GGA-PBEsol run on trigonal Te [P3121], (0001) surface, 15.9 Å film finished: mean distance to the nearest neighbour = 2.838 Å, distance between the film's outermost nuclei = 13.11 Å, shortest distance between two atoms = 2.761 Å
GGA-PBEsol run on KNaSmNbO₅ (1 0 0) surface [#129], slab thickness = 8.5 Å finished: mean distance to the nearest neighbour = 2.075 Å, distance between the film's outermost nuclei = 9.384 Å, shortest distance between two atoms = 1.795 Å